Simulation summary

| Compound | Symmetry | Theory | Result |
|---|---|---|---|
| monoclinic AuBiLa | #12 | r2SCAN+rVV10 | colour CIELAB (L*) 77; colour CIELAB (a*) 2; colour CIELAB (b*) 1; colour CIELAB (C*) 3 |
| orthorhombic NbW3 | #71 | DFT (r2SCAN) | states at Fermi level with spin-orbit coupling 0.38 per eV per atom; cohesive energy with spin-orbit coupling 7.33 eV/atom |